formula; functional; zero-phonon energy E_ZPL [eV]; linear Stark dipole along the z axis [D]
NV⁻ in strained 3C-SiC with ε = (−1, −1, −1)%; VASP (PBE, k-mesh); 0.9780; 0.564